r2SCAN+rVV10 gives the etch step *InF4 + *O + HF(g) + HF(g) → *InF4-F + *O-H + HF(g) (HF splitting its H-F bond over InF4 and O, with a second HF as the proton's relay) on fluorinated bixbyite In$_{2}$O$_{3}$(111), F areal density 10.1 × 10¹⁴ cm⁻² (cell area 1.78 nm²) (remark: the surface has many forms, and lower ones may exist) an In-F distance of the newly formed bond in the product of 1.98 Å and an O-H distance of the newly formed bond in the product of 0.97 Å.